Compound, System, Functional, Remark, Dissociation energy at 0 K [eV]
gas-phase dissociation nPrSH⁻ (in loosely held pieces) → nPr⁻ + SH, parent molecule: 1-propanethiol, ωB97M-V//ωB97X-D3(BJ), not checked against measurements; the ion is at best metastable, 2.56